Relaxed structures from a DFT study of these cases:
- an O vacancy with added H near the interface of HfSiO4 on Si(001)
- an O vacancy near the interface of HfSiO4 on Si(001)

They can include metastable forms and reference structures, such as a clean host or a free molecule. Learned potentials proposed many of the starting structures, and made any amorphous part.

A periodic cell (H5Hf19O87Si123, charge +3), relaxed in r2SCAN:
234
Lattice="10.8885 0 0 0 10.8885 0 -1.2979 0.0441 32.6726" pbc="T T T"
O 1.218 3.959 0.048
O 9.252 1.456 0.131
O 3.61 6.838 0.064
Si 0.259 5.241 0.439
Si 4.839 5.791 0.421
Si 5.641 10.267 0.437
Si 8.104 2.523 0.61
Si 7.45 8.678 0.598
Si 10.357 0.377 0.676
Si 2.293 2.902 0.72
Si 2.562 7.943 0.711
Si 9.336 4.205 1.706
Si 6.491 1.26 1.752
Si 6.469 6.901 1.768
Si 3.855 9.551 1.838
Si 3.855 4.17 1.884
Si 9.2 9.596 1.865
Si 1.055 1.442 2.027
Si 1.116 6.743 2.046
Si 5.206 2.709 3.136
Si 7.906 5.52 3.066
Si 2.484 0.025 3.211
Si 10.576 8.2 3.204
Si 7.87 0.052 3.267
Si 10.591 2.877 3.27
Si 5.147 8.176 3.262
Si 2.522 5.447 3.37
Si 6.574 4.123 4.466
Si 9.201 6.854 4.542
Si 1.09 9.563 4.542
Si 3.815 1.42 4.556
Si 9.232 1.463 4.576
Si 6.507 9.568 4.6
Si 1.086 4.137 4.667
Si 3.832 6.862 4.668
Si 10.626 0.07 5.902
Si 7.888 2.81 5.94
Si 5.235 5.461 5.925
Si 5.157 0.059 5.954
Si 2.458 2.744 5.974
Si 10.587 5.531 5.954
Si 2.439 8.237 5.967
Si 7.879 8.204 5.955
Si 1.075 1.401 7.315
Si 6.522 1.444 7.277
Si 3.831 4.143 7.275
Si 9.237 4.164 7.313
Si 6.53 6.846 7.32
Si 1.062 6.894 7.297
Si 3.786 9.606 7.323
Si 9.256 9.602 7.256
Si 7.894 0.067 8.632
Si 2.46 5.524 8.628
Si 2.433 0.061 8.717
Si -0.281 2.786 8.679
Si 5.184 2.798 8.666
Si 7.894 5.505 8.722
Si 5.157 8.222 8.684
Si -0.28 8.259 8.664
Si 9.21 1.432 10.015
Si 3.823 1.456 10.007
Si 1.104 4.181 9.981
Si 3.779 6.87 10.036
Si 9.254 6.913 10.02
Si 6.54 9.606 9.998
Si 6.509 4.149 10.064
Si 1.056 9.59 10.06
Si -0.329 0.072 11.403
Si 5.196 0.097 11.369
Si 7.862 2.759 11.442
Si 2.496 2.854 11.361
Si -0.249 5.543 11.358
Si 5.148 5.524 11.437
Si 2.424 8.219 11.437
Si 7.887 8.254 11.405
Si 1.088 1.496 12.604
Si 9.26 4.19 12.664
Si 3.846 9.62 12.685
Si 6.482 1.414 12.841
Si 3.813 4.168 12.827
Si 1.058 6.855 12.81
Si 6.534 6.888 12.757
Si 9.188 9.626 12.8
Si 2.454 0.153 13.941
Si -0.213 2.861 13.987
Si 7.906 5.473 14.093
Si -0.35 8.227 14.141
Si 5.199 8.304 14.113
Si 2.445 5.515 14.216
Si 7.821 0.047 14.256
Si 5.156 2.801 14.254
Si 1.125 9.674 15.239
Si 9.313 1.538 15.303
Si 3.66 1.439 15.489
Si 1.034 4.146 15.532
Si 3.878 6.918 15.459
Si 9.159 6.868 15.507
Si 6.615 4.135 15.575
Si 6.48 9.541 15.713
Si -0.132 0.227 16.564
Si 2.636 8.542 16.616
Si 5.604 5.928 16.7
Si 4.755 10.761 16.842
Si 2.014 2.459 16.922
Si 8.362 3.036 16.858
Si -0.424 5.434 16.859
Si 7.322 7.583 16.9
O 0.883 1.292 17.35
O 9.284 4.323 17.424
O 3.622 9.652 17.399
H 9.984 10.324 17.555
O 1.591 7.857 17.654
O 8.222 2.038 18.112
H 5.222 5.516 18.071
O 5.229 0.737 18.162
O 2.421 2.891 18.427
O 7.644 7.531 18.52
H 9.285 5.137 18.915
Hf 0.534 7.004 18.975
O 3.959 7.641 19.273
Si 4.695 0.958 19.664
O -0.267 0.29 19.813
O 3.104 0.515 19.779
O 9.585 5.54 19.792
O 10.025 8.361 19.769
Hf 8.864 1.518 19.926
Hf 1.544 2 20.036
O 1.896 6.088 19.986
O 1.437 9.122 20.096
O -0.167 3.095 20.171
O 7.501 0.243 20.273
O 5.015 2.418 20.264
O 4.332 5.076 20.312
Si 3.471 6.439 20.261
Hf 3.386 9.271 20.332
Hf 8.206 7.286 20.397
Si -0.068 9.673 20.443
O 8.248 3.387 20.55
O 5.193 10.505 20.548
Si 9.629 4.12 20.81
Si 4.198 3.622 21.045
O 2.653 3.193 21.111
O 7.598 8.939 21.323
Si 6.625 10.324 21.483
O 7.053 6.158 21.621
O 3.543 7.39 21.61
O 1.36 0.967 21.976
O -0.399 9.725 22.018
O 9.349 1.496 22.077
O 9.948 4.715 22.261
O 9.298 7.291 22.282
O 3.152 9.842 22.293
O 4.875 3.893 22.532
O 6.899 0.562 22.642
O 5.728 9.217 22.635
Si 2.628 0.397 22.867
O 3.804 1.442 22.961
Si 8.053 1.603 23.114
Si 9.656 6.013 23.216
Hf 7.311 7.918 23.216
Hf -0.194 0.25 23.316
Hf 6.577 4.924 23.325
O 7.436 3.078 23.352
Hf 4.115 8.197 23.404
O 5.61 6.859 23.777
O 8.231 5.912 24.036
O 2.123 7.881 24.015
O 1.798 0.076 24.231
O 0.038 6.147 24.164
O 8.911 0.907 24.337
Hf 4.55 2.7 24.296
O 7.822 9.068 24.645
Si 1.344 6.748 24.894
O 5.669 1.278 25.003
O -0.26 9.889 24.952
O 5.653 4.368 25.152
O 2.432 5.573 25.173
O 3.955 9.241 25.182
O 2.985 3.047 25.416
Hf 1.727 9.389 25.788
Hf 8.851 10.254 25.818
Si 2.501 4.353 26.247
O 0.979 7.606 26.21
Si 5.909 1.079 26.573
Si 4.517 9.274 26.715
O 7.437 0.64 26.901
O 9.817 1.122 26.926
O 1.039 4.288 26.952
O 5.643 8.163 27.063
O 5.041 10.735 27.096
O 5.627 2.492 27.267
Hf 5.709 4.423 27.255
O 1.147 10.556 27.259
O 8.961 9.109 27.406
O 3.577 4.615 27.453
O 3.137 9.083 27.521
O 7.619 4.724 27.74
Si 0.185 0.76 27.824
O 1.128 1.998 28.365
O 5.167 6.146 28.646
Si 5.785 7.65 28.63
Hf 8.384 1.09 28.673
Hf 0.583 4.081 28.8
O 9.554 3.197 28.874
Si 8.456 8.869 28.917
O 3.539 0.837 29.037
Si 8.644 4.597 28.991
O 7.365 7.661 29.016
O -0.925 5.603 29.068
O -0.617 0.321 29.196
O 7.823 10.255 29.449
O 5.254 3.813 29.508
Si 2.31 1.685 29.55
O 1.616 5.707 29.647
O 4.89 8.579 29.58
Hf 3.66 5.044 29.701
Hf 3.333 9.786 29.684
O 7.15 2.065 29.775
O -1.095 8.51 29.826
O 2.4 3.295 29.878
O 1.605 8.762 29.928
O 7.719 4.542 30.331
Si 6.538 3.398 30.417
Hf 0.181 7.022 30.391
O 1.583 0.648 30.578
Hf 0.182 10.099 30.733
O 3.986 5.384 31.585
O 3.849 10.281 31.566
O -0.957 6.121 31.718
O 6.091 3.197 31.95
H 6.58 8.323 31.902
O -1.035 10.81 32.044
O 0.4 8.438 32.061
H 1.699 2.235 32.306

A periodic cell (H5Hf19O87Si123, charge +1), relaxed in r2SCAN:
234
Lattice="10.8885 0 0 0 10.8885 0 -1.2979 0.0441 32.6726" pbc="T T T"
O 1.186 3.952 0.05
O 3.566 6.82 0.047
O 9.224 1.44 0.123
Si 4.802 5.782 0.439
Si 0.227 5.232 0.458
Si 5.615 10.258 0.459
Si 8.079 2.506 0.619
Si 7.415 8.662 0.622
Si 10.33 0.362 0.678
Si 2.259 2.897 0.737
Si 2.535 7.931 0.727
Si 9.299 4.193 1.72
Si 6.462 1.254 1.767
Si 6.429 6.888 1.79
Si 3.82 4.161 1.901
Si 3.823 9.542 1.851
Si 9.173 9.584 1.876
Si 1.02 1.428 2.034
Si 1.083 6.737 2.059
Si 7.868 5.504 3.084
Si 2.446 0.014 3.223
Si 5.17 2.701 3.15
Si 10.54 8.188 3.219
Si 7.839 0.04 3.277
Si 10.557 2.861 3.281
Si 5.106 8.166 3.28
Si 2.485 5.442 3.385
Si 6.543 4.104 4.494
Si 3.784 1.401 4.574
Si 9.204 1.443 4.598
Si 9.171 6.834 4.563
Si 1.06 9.544 4.563
Si 6.48 9.55 4.621
Si 1.055 4.118 4.684
Si 3.802 6.844 4.694
Si 10.595 0.052 5.912
Si 7.857 2.789 5.95
Si 5.199 5.447 5.939
Si 5.124 0.043 5.961
Si 2.422 2.728 5.981
Si 10.555 5.51 5.964
Si 2.403 8.219 5.978
Si 7.844 8.186 5.965
Si 1.051 1.375 7.337
Si 6.497 1.416 7.299
Si 3.803 4.115 7.296
Si 9.214 4.134 7.335
Si 6.508 6.817 7.347
Si 1.036 6.866 7.319
Si 3.762 9.578 7.342
Si 9.232 9.575 7.278
Si 7.865 0.042 8.635
Si 2.429 5.496 8.633
Si 2.405 0.035 8.719
Si -0.31 2.76 8.685
Si 5.154 2.773 8.669
Si 7.867 5.477 8.724
Si -0.31 8.233 8.669
Si 5.127 8.195 8.687
Si 3.8 1.424 10.023
Si 9.189 1.394 10.034
Si 1.082 4.149 10.003
Si 9.236 6.875 10.039
Si 6.52 9.569 10.015
Si 6.488 4.113 10.081
Si 3.757 6.833 10.053
Si 1.034 9.558 10.076
Si -0.353 0.04 11.405
Si 5.17 0.062 11.363
Si 7.835 2.727 11.437
Si 2.468 2.82 11.357
Si -0.272 5.513 11.365
Si 5.126 5.49 11.435
Si 2.395 8.183 11.431
Si 7.863 8.214 11.403
Si 1.068 1.461 12.621
Si 9.242 4.147 12.679
Si 3.818 9.583 12.689
Si 6.462 1.37 12.845
Si 3.789 4.131 12.834
Si 1.038 6.826 12.828
Si 6.513 6.851 12.775
Si 9.173 9.574 12.811
Si 2.426 0.107 13.926
Si -0.235 2.827 13.985
Si 7.887 5.439 14.086
Si 5.171 8.275 14.106
Si 5.12 2.75 14.238
Si 2.425 5.483 14.213
Si -0.371 8.188 14.162
Si 7.799 10.885 14.238
Si 9.287 1.481 15.291
Si 1.097 9.663 15.27
Si 3.625 1.378 15.493
Si 1.011 4.128 15.535
Si 9.145 6.816 15.539
Si 3.843 6.908 15.475
Si 6.591 4.075 15.552
Si 6.449 9.506 15.716
Si -0.147 0.229 16.585
Si 5.617 5.897 16.648
Si 2.576 8.527 16.643
Si 8.318 2.966 16.806
Si 4.731 10.716 16.845
Si 2.003 2.453 16.889
Si -0.48 5.348 16.896
Si 7.313 7.569 16.893
O 9.291 4.182 17.333
O 0.866 1.303 17.397
O 3.622 9.585 17.518
H 9.984 10.321 17.583
O 1.608 7.822 17.747
H 5.229 5.502 18.034
O 5.224 0.743 18.136
O 8.144 1.993 18.088
H 4.263 7.337 18.301
O 2.437 2.902 18.397
O 7.591 7.553 18.532
Hf 0.432 6.901 18.979
O 4.083 7.528 19.236
Si 4.733 0.978 19.641
O 10.039 8.44 19.701
O -0.268 0.388 19.799
O 3.133 0.556 19.788
Hf 8.852 1.64 19.896
O 9.732 5.767 19.947
Hf 1.494 2.036 19.957
O 1.907 6.083 19.982
O -0.156 3.192 20.129
O 1.451 9.269 20.108
O 7.53 0.305 20.271
O 5.052 2.423 20.275
Si 3.449 6.375 20.301
Hf 3.359 9.373 20.273
O 4.349 5.06 20.35
Hf 8.272 7.26 20.354
Si -0.091 9.75 20.39
O 8.275 3.511 20.478
O 5.226 10.507 20.507
Si 9.651 4.293 20.713
O 2.65 3.184 21.076
Si 4.195 3.588 21.063
O 7.629 8.953 21.304
Si 6.672 10.341 21.445
O 3.577 7.486 21.49
O 7.07 6.174 21.62
O 1.35 1.012 21.954
O -0.429 9.779 21.97
O 9.343 1.549 22.072
O 3.17 9.9 22.225
O 9.898 4.696 22.277
O 9.293 7.335 22.335
O 4.86 3.898 22.545
O 6.906 0.563 22.633
O 5.743 9.237 22.608
Si 2.623 0.444 22.827
O 3.803 1.48 22.959
Si 8.046 1.62 23.099
Si 9.648 6.009 23.206
Hf 7.333 7.935 23.177
Hf -0.204 0.29 23.271
O 7.39 3.078 23.345
Hf 6.588 4.949 23.292
Hf 4.143 8.239 23.362
O 5.591 6.874 23.73
O 2.151 7.863 23.949
O 8.223 5.918 24.046
O 0.046 6.138 24.146
O 1.806 0.078 24.186
O 8.903 0.928 24.328
Hf 4.581 2.712 24.309
O 7.812 9.077 24.639
Si 1.357 6.754 24.849
O -0.261 9.915 24.915
O 5.668 1.252 24.997
O 5.659 4.389 25.154
O 2.434 5.579 25.167
O 3.966 9.251 25.151
O 2.998 3.058 25.413
Hf 1.728 9.413 25.743
Hf 8.853 10.265 25.788
O 0.985 7.632 26.15
Si 2.505 4.362 26.242
Si 5.906 1.069 26.568
Si 4.508 9.266 26.697
O 7.439 0.65 26.898
O -1.07 1.135 26.922
O 1.044 4.288 26.952
O 5.626 8.143 27.038
O 5.05 10.717 27.097
O 5.597 2.488 27.241
O 1.161 10.587 27.206
Hf 5.705 4.423 27.251
O 3.578 4.628 27.45
O 8.976 9.126 27.389
O 3.122 9.084 27.486
O 7.619 4.703 27.742
Si 0.19 0.762 27.81
O 1.126 1.998 28.369
O 5.175 6.143 28.65
Si 5.788 7.648 28.61
Hf 8.395 1.081 28.667
Hf 0.584 4.083 28.802
O 9.556 3.183 28.881
Si 8.47 8.867 28.898
O 3.531 0.837 29.041
Si 8.641 4.579 28.996
O 7.372 7.663 28.978
O -0.931 5.589 29.069
O -0.602 0.295 29.175
O 7.832 10.247 29.439
O 5.247 3.806 29.503
Si 2.302 1.685 29.56
O 1.61 5.706 29.649
O 4.897 8.585 29.552
O 7.14 2.058 29.744
Hf 3.659 5.044 29.715
Hf 3.338 9.788 29.7
O -1.091 8.496 29.815
O 2.398 3.296 29.878
O 1.613 8.772 29.932
O 7.712 4.524 30.331
Si 6.528 3.38 30.415
Hf 0.175 7.015 30.424
O 1.573 0.656 30.588
Hf 0.178 10.098 30.747
O 3.963 5.381 31.593
O 3.843 10.268 31.57
O -0.975 6.109 31.723
O 6.075 3.168 31.939
H 6.532 8.309 31.919
O -1.065 10.809 32.028
O 0.381 8.434 32.062
H 1.665 2.241 32.315

A periodic cell (H5Hf19O87Si123, charge +1), relaxed in r2SCAN:
234
Lattice="10.8885 0 0 0 10.8885 0 -1.2979 0.0441 32.6726" pbc="T T T"
O 3.576 6.823 0.049
O 9.233 1.444 0.13
O 1.195 3.953 0.051
Si 4.812 5.786 0.445
Si 0.239 5.235 0.46
Si 5.627 10.262 0.47
Si 8.09 2.511 0.627
Si 7.426 8.665 0.628
Si 10.338 0.365 0.686
Si 2.268 2.899 0.739
Si 2.547 7.934 0.734
Si 9.312 4.198 1.725
Si 6.472 1.258 1.773
Si 6.439 6.891 1.795
Si 3.83 4.163 1.903
Si 3.834 9.544 1.858
Si 9.183 9.586 1.881
Si 1.031 1.431 2.038
Si 1.094 6.738 2.063
Si 7.878 5.507 3.087
Si 2.455 0.017 3.226
Si 5.179 2.705 3.153
Si 10.55 8.19 3.221
Si 7.849 0.042 3.281
Si 10.568 2.864 3.285
Si 5.116 8.168 3.286
Si 2.495 5.443 3.388
Si 6.552 4.107 4.496
Si 3.793 1.405 4.576
Si 9.214 1.445 4.6
Si 9.18 6.837 4.565
Si 1.069 9.546 4.564
Si 6.49 9.553 4.624
Si 1.065 4.12 4.686
Si 3.81 6.845 4.697
Si 10.604 0.053 5.913
Si 5.207 5.449 5.94
Si 5.133 0.046 5.961
Si 2.432 2.73 5.983
Si 7.866 2.791 5.95
Si 10.564 5.512 5.964
Si 2.41 8.221 5.979
Si 7.853 8.189 5.967
Si 1.06 1.376 7.335
Si 6.505 1.418 7.299
Si 3.812 4.117 7.298
Si 9.223 4.136 7.333
Si 6.517 6.82 7.346
Si 1.042 6.869 7.32
Si 3.77 9.581 7.339
Si 9.242 9.577 7.279
Si 7.874 0.044 8.634
Si 2.437 5.5 8.631
Si 2.414 0.036 8.716
Si -0.301 2.76 8.68
Si 5.162 2.774 8.67
Si 7.875 5.478 8.721
Si -0.305 8.233 8.672
Si 5.135 8.2 8.682
Si 3.809 1.422 10.022
Si 9.199 1.397 10.03
Si 1.09 4.149 9.995
Si 3.766 6.84 10.047
Si 9.239 6.874 10.041
Si 6.527 9.572 10.011
Si 6.497 4.115 10.078
Si 1.044 9.559 10.072
Si 2.477 2.823 11.35
Si -0.343 0.041 11.397
Si 5.181 0.062 11.363
Si 7.844 2.729 11.433
Si -0.267 5.508 11.359
Si 5.136 5.499 11.426
Si 2.406 8.187 11.429
Si 7.86 8.212 11.403
Si 1.077 1.465 12.611
Si 9.244 4.151 12.679
Si 3.831 9.583 12.691
Si 6.472 1.376 12.841
Si 3.804 4.138 12.816
Si 1.046 6.82 12.815
Si 6.508 6.854 12.787
Si 9.177 9.575 12.795
Si 2.45 0.126 13.913
Si -0.236 2.819 13.976
Si 7.889 5.44 14.092
Si -0.371 8.18 14.134
Si 5.159 8.268 14.132
Si 5.146 2.781 14.225
Si 2.433 5.477 14.197
Si 7.804 10.877 14.225
Si 1.112 9.648 15.213
Si 9.291 1.466 15.283
Si 3.658 1.417 15.469
Si 1.029 4.111 15.515
Si 9.144 6.829 15.534
Si 3.848 6.855 15.506
Si 6.598 4.094 15.576
Si 6.468 9.508 15.716
Si -0.125 0.205 16.546
Si 2.639 8.553 16.569
Si 5.617 5.897 16.718
Si 8.332 2.956 16.803
Si -0.469 5.338 16.848
Si 4.766 10.762 16.807
Si 2.017 2.441 16.879
Si 7.319 7.569 16.912
O 0.893 1.272 17.343
O 9.316 4.174 17.317
O 3.608 9.662 17.373
H 10.031 10.293 17.563
O 1.541 8.074 17.816
O 5.237 0.743 18.139
O 8.181 1.992 18.097
H 5.24 5.492 18.093
O 2.427 2.887 18.394
O 7.658 7.553 18.542
H 1.561 8.797 18.515
Hf 0.388 6.773 19.037
O 4.001 7.708 19.297
Si 4.741 1.005 19.64
O -0.777 8.403 19.72
O -0.24 0.367 19.804
O 3.159 0.562 19.808
Hf 8.888 1.618 19.899
O 1.959 6.085 19.894
Hf 1.555 2.038 19.998
O 9.761 5.728 19.967
O 1.524 9.297 20.024
O 5.064 2.466 20.244
O -0.127 3.172 20.164
Si 3.505 6.483 20.248
O 7.565 0.294 20.283
O 4.375 5.127 20.33
Hf 8.283 7.269 20.38
Hf 3.477 9.337 20.382
Si -0.023 9.737 20.393
O 8.298 3.486 20.505
O 5.255 10.554 20.537
Si 9.673 4.25 20.76
Si 4.229 3.657 21.031
O 2.688 3.224 21.081
O 7.668 8.957 21.321
Si 6.698 10.341 21.455
O 7.096 6.177 21.629
O 3.517 7.411 21.617
O 1.383 1.011 21.984
O -0.327 9.748 21.976
O 9.37 1.522 22.081
O 9.924 4.69 22.307
O 9.32 7.327 22.346
O 3.176 9.876 22.323
O 4.896 3.917 22.529
O 5.744 9.198 22.581
O 6.935 0.542 22.657
Si 2.645 0.44 22.876
O 3.829 1.476 22.966
Si 8.075 1.608 23.111
Si 9.671 6.009 23.232
Hf 7.346 7.929 23.196
Hf -0.174 0.272 23.288
Hf 6.611 4.943 23.309
O 7.42 3.069 23.351
Hf 4.146 8.201 23.404
O 5.63 6.863 23.768
O 2.146 7.891 24.025
O 8.244 5.919 24.062
O 1.813 0.11 24.237
O 0.06 6.14 24.18
O 8.934 0.922 24.341
Hf 4.595 2.723 24.295
O 7.818 9.088 24.644
Si 1.359 6.76 24.902
O -0.244 9.895 24.926
O 5.679 1.274 25.007
O 5.683 4.386 25.16
O 2.453 5.593 25.194
O 3.984 9.255 25.177
O 3.019 3.069 25.407
Hf 1.745 9.403 25.775
Hf 8.873 10.261 25.802
O 0.984 7.627 26.209
Si 2.525 4.362 26.252
Si 5.924 1.079 26.575
Si 4.528 9.279 26.718
O 7.454 0.644 26.899
O -1.056 1.131 26.932
O 1.063 4.284 26.959
O 5.65 8.162 27.062
O 5.059 10.737 27.108
O 1.162 10.573 27.239
O 5.639 2.495 27.264
Hf 5.725 4.427 27.261
O 8.984 9.116 27.398
O 3.597 4.619 27.461
O 3.143 9.089 27.511
Si 0.199 0.762 27.828
O 7.637 4.719 27.75
O 1.139 1.998 28.378
Si 5.801 7.653 28.63
Hf 8.402 1.084 28.674
O 5.184 6.15 28.655
Hf 0.599 4.085 28.81
O 9.57 3.189 28.884
Si 8.481 8.865 28.909
Si 8.658 4.587 29.004
O 7.384 7.661 29.001
O 3.546 0.839 29.054
O -0.912 5.594 29.076
O -0.6 0.307 29.194
O 7.84 10.248 29.442
O 5.268 3.814 29.512
Si 2.316 1.685 29.57
O 4.908 8.586 29.575
Hf 3.674 5.045 29.723
O 1.627 5.707 29.654
Hf 3.348 9.79 29.715
O 7.157 2.061 29.763
O -1.077 8.501 29.824
O 2.412 3.297 29.888
O 1.623 8.77 29.945
O 7.731 4.529 30.34
Si 6.546 3.386 30.426
Hf 0.193 7.019 30.429
O 1.585 0.654 30.595
Hf 0.186 10.099 30.757
O 3.977 5.384 31.599
O 3.853 10.274 31.582
O -0.959 6.114 31.726
O 6.089 3.179 31.949
H 6.543 8.314 31.925
O -1.057 10.811 32.036
O 0.39 8.44 32.072
H 1.674 2.241 32.318

A periodic cell (H5Hf19O87Si123, charge +1), relaxed in r2SCAN:
234
Lattice="10.8885 0 0 0 10.8885 0 -1.2979 0.0441 32.6726" pbc="T T T"
O 9.24 1.455 0.134
O 1.203 3.966 0.061
O 3.585 6.836 0.056
Si 4.817 5.795 0.444
Si 0.243 5.247 0.461
Si 5.625 10.271 0.457
Si 8.094 2.522 0.626
Si 7.43 8.678 0.629
Si 10.345 0.374 0.684
Si 2.276 2.912 0.747
Si 2.548 7.947 0.725
Si 9.315 4.209 1.728
Si 6.474 1.268 1.771
Si 6.445 6.902 1.796
Si 3.836 4.177 1.912
Si 3.836 9.556 1.854
Si 9.187 9.6 1.886
Si 1.036 1.441 2.041
Si 1.098 6.754 2.062
Si 7.884 5.52 3.093
Si 2.462 0.029 3.232
Si 5.187 2.717 3.16
Si 10.556 8.205 3.228
Si 7.852 0.057 3.285
Si 10.573 2.876 3.288
Si 5.12 8.181 3.285
Si 2.499 5.46 3.392
Si 6.559 4.121 4.506
Si 3.8 1.417 4.585
Si 9.22 1.459 4.607
Si 9.187 6.85 4.574
Si 1.077 9.56 4.575
Si 6.494 9.566 4.629
Si 1.07 4.134 4.692
Si 3.817 6.861 4.703
Si 10.61 0.07 5.925
Si 5.14 0.058 5.973
Si 2.437 2.745 5.992
Si 7.874 2.806 5.963
Si 5.214 5.465 5.95
Si 10.572 5.526 5.976
Si 2.421 8.235 5.993
Si 7.859 8.203 5.976
Si 6.514 1.431 7.312
Si 3.818 4.133 7.309
Si 1.053 6.881 7.334
Si 9.247 9.593 7.29
Si 1.067 1.394 7.351
Si 9.231 4.151 7.35
Si 6.524 6.835 7.36
Si 3.78 9.594 7.358
Si 2.423 0.054 8.734
Si 7.882 0.058 8.652
Si -0.293 2.778 8.703
Si 5.169 2.789 8.68
Si 2.444 5.51 8.652
Si 7.883 5.496 8.739
Si 5.146 8.213 8.706
Si -0.293 8.252 8.682
Si 3.82 1.441 10.041
Si 1.099 4.163 10.028
Si 6.54 9.587 10.038
Si 9.206 1.411 10.052
Si 6.502 4.129 10.093
Si 3.772 6.85 10.071
Si 9.255 6.894 10.054
Si 1.049 9.579 10.091
Si -0.335 0.059 11.426
Si 5.19 0.082 11.387
Si 2.487 2.83 11.383
Si -0.256 5.535 11.386
Si 2.411 8.206 11.447
Si 7.89 8.232 11.425
Si 7.847 2.744 11.452
Si 5.141 5.503 11.45
Si 1.088 1.47 12.654
Si 9.249 4.168 12.691
Si 3.833 9.605 12.711
Si 1.054 6.854 12.849
Si 6.531 6.866 12.783
Si 9.199 9.594 12.841
Si 6.482 1.39 12.873
Si 3.806 4.144 12.857
Si 2.438 0.109 13.972
Si -0.226 2.85 13.994
Si 7.892 5.452 14.103
Si 5.189 8.285 14.108
Si 2.444 5.513 14.226
Si -0.341 8.218 14.202
Si 5.14 2.769 14.27
Si 7.824 10.905 14.268
Si 9.323 1.502 15.322
Si 1.147 9.657 15.357
Si 3.635 1.396 15.528
Si 1.012 4.166 15.537
Si 3.887 6.912 15.487
Si 9.138 6.85 15.546
Si 6.597 4.106 15.586
Si 6.462 9.508 15.723
Si -0.109 0.256 16.632
Si 5.611 5.909 16.707
Si 2.655 8.486 16.712
Si 8.329 2.993 16.817
Si 2.008 2.51 16.895
Si -0.493 5.388 16.901
Si 7.306 7.571 16.915
Si 4.763 10.725 16.86
O 9.302 4.21 17.356
O 0.898 1.338 17.475
O 3.654 9.6 17.61
H 9.992 10.351 17.607
O 1.695 7.753 17.817
O 5.326 0.754 18.12
O 8.147 2.015 18.095
H 5.206 5.54 18.083
O 2.405 3.027 18.388
O 7.611 7.543 18.547
Hf 0.416 6.921 18.988
Si 4.811 1.014 19.612
O 3.965 7.648 19.622
O 3.183 0.67 19.655
O 10.032 8.433 19.672
O -0.305 0.398 19.78
Hf 8.828 1.636 19.904
Hf 1.491 2.014 19.89
O 9.786 5.773 19.977
O 1.963 5.902 20.047
O 1.415 9.298 20.046
O -0.102 3.23 20.145
Hf 3.338 9.48 20.052
O 4.421 5.019 20.236
O 7.503 0.31 20.27
O 5.114 2.442 20.266
H 1.864 4.946 20.271
Hf 8.253 7.246 20.379
Si -0.117 9.76 20.368
O 8.3 3.526 20.473
Si 3.58 6.363 20.496
O 5.214 10.542 20.502
Si 9.673 4.292 20.733
O 2.655 3.255 20.999
Si 4.231 3.601 21.02
O 7.643 8.952 21.298
Si 6.65 10.318 21.446
O 7.053 6.175 21.636
O 1.394 0.959 21.858
O -0.446 9.775 21.946
O 3.522 6.815 22.013
O 9.342 1.547 22.053
O 3.169 9.784 22.092
O 9.933 4.686 22.293
O 9.298 7.317 22.341
O 4.856 3.893 22.52
O 6.919 0.521 22.648
O 5.722 9.176 22.561
Si 2.656 0.342 22.729
O 3.824 1.402 22.883
Si 8.048 1.609 23.092
Hf -0.18 0.284 23.248
Si 9.659 5.998 23.223
Hf 7.342 7.936 23.2
O 7.382 3.064 23.325
Hf 6.572 4.951 23.331
Hf 4.135 8.156 23.362
O 5.674 6.886 23.842
O 2.103 7.943 24.018
O 8.238 5.887 24.053
O 1.835 10.912 24.097
Hf 4.536 2.681 24.247
O 0.052 6.143 24.166
O 8.933 0.936 24.311
O 7.822 9.108 24.632
Si 1.343 6.784 24.884
O -0.243 9.937 24.896
O 5.633 1.267 25
O 5.635 4.339 25.147
O 2.446 5.626 25.188
O 3.98 9.228 25.151
O 2.971 3.08 25.359
Hf 1.749 9.406 25.731
Hf 8.875 10.282 25.784
Si 2.508 4.375 26.225
O 0.96 7.648 26.193
Si 5.906 1.068 26.564
Si 4.518 9.257 26.692
O 7.448 0.656 26.874
O -1.064 1.151 26.916
O 1.048 4.297 26.939
O 5.634 8.137 27.043
O 5.064 10.709 27.096
Hf 5.704 4.403 27.246
O 1.183 10.63 27.17
O 5.621 2.473 27.273
O 3.583 4.604 27.439
O 8.985 9.131 27.378
O 3.132 9.088 27.49
O 7.619 4.708 27.732
Si 0.202 0.777 27.798
O 1.129 2.014 28.373
O 5.176 6.137 28.647
Si 5.793 7.641 28.611
Hf 8.4 1.09 28.652
Hf 0.591 4.096 28.791
O 9.564 3.196 28.869
Si 8.476 8.872 28.887
O 3.527 0.84 29.043
Si 8.645 4.59 28.985
O 7.379 7.665 28.977
O -0.926 5.601 29.061
O -0.594 0.298 29.159
O 7.836 10.255 29.422
O 5.254 3.805 29.511
Si 2.303 1.694 29.564
O 1.619 5.717 29.643
O 4.902 8.576 29.559
Hf 3.668 5.045 29.719
Hf 3.349 9.788 29.693
O 7.162 2.064 29.754
O -1.088 8.506 29.811
O 2.404 3.306 29.881
O 1.616 8.787 29.924
O 7.72 4.536 30.323
Si 6.543 3.386 30.416
Hf 0.18 7.026 30.415
O 1.567 0.676 30.598
Hf 0.182 10.111 30.741
O 3.971 5.388 31.596
O 3.85 10.276 31.568
O -0.959 6.118 31.722
O 6.095 3.183 31.944
H 6.553 8.324 31.928
O -1.059 10.816 32.031
O 0.396 8.445 32.056
H 1.687 2.257 32.327
